crystal	symmetry	method	remark	magnetization M [Bohr magnetons per atom]
LaTiPt2	Fm-3m	PBE	not the ground state; doubtful	0.32